When tetragonal Ti5WMn4(110) surface [P4/mmm, no. 123] (4.2 Å film) is calculated with PBEsol, the magnetic moment is 0.13 μB/atom.

We ran r²SCAN on trigonal Co3AgCu2 [P3m1, no. 156] and found that its magnetic moment is 0.93 μB/atom.

We ran r2SCAN+D3(BJ) on CsCuF3 [P4/mbm] and found that its magnetic moment is 0.20 μB/atom.

When tetragonal YFe4As2(100) surface [P4_2/mnm, no. 136] (3.6 Å film) is calculated with PBEsol, the magnetic moment is 1.11 μB/atom.

We ran PBEsol on the (101) surface of MnFe2F8 [I-42m] (13.0 Å film) (remark: not the ground state) and found that its magnetic moment is 1.23 μB/atom.

When the (110) surface of CoTi2Se4 [C2/m] (10.0 Å film) is calculated with PBEsol, the magnetic moment is 0.11 μB/atom.

When the (100) surface of Ni2AuCu [I-4m2] (7.3 Å film) is calculated with PBEsol, the magnetic moment is 0.23 μB/atom.

We ran r²SCAN on monoclinic MnFe2Ni3(100) surface [C2/m, no. 12] (11.1 Å film) and found that its magnetic moment is 2.02 μB/atom.